DFT results

r²SCAN predicts that β-strontium carbodiimide has a net magnetization of 0.00 μB/atom.
r²SCAN+U gives Mg$_{2}$VWO$_{6}$ in P1 a net magnetization of 0.30 μB/atom.
r²SCAN gives ScNbSb in I4/mmm a net magnetization of 0.00 μB/atom.
r²SCAN predicts that Sc$_{3}$Fe$_{7}$B$_{2}$ in P6$_{3}$/mmc has a net magnetization of 1.06 μB/atom.
r²SCAN predicts that La$_{2}$Cu$_{2}$Al in C2/c has a net magnetization of 0.00 μB/atom.
r²SCAN gives VWNi$_{6}$ in P4/mmm (remark: the magnetic order is undecided) a net magnetization of 0.00 μB/atom.
HSEsol predicts that Bi$_{3}$O$_{2}$S$_{3}$ in I4/mmm has a net magnetization of 0.00 μB/atom.
r²SCAN gives SrMg$_{2}$UN$_{4}$ in I$\bar{4}$2m a net magnetization of 0.00 μB/atom.
r²SCAN predicts that Fe$_{8}$Co in R$\bar{3}$ has a net magnetization of 2.56 μB/atom.
r²SCAN predicts that HfSb in P2$_{1}$3 has a net magnetization of 0.00 μB/atom.
r²SCAN+rVV10 gives LiPrAg$_{2}$P$_{2}$ in P$\bar{3}$m1 (remark: 4f moments left out) a net magnetization of 0.00 μB/atom.
r²SCAN+rVV10 predicts that diamond-cubic Ge in Fd-3m has a net magnetization of 0.00 μB/atom.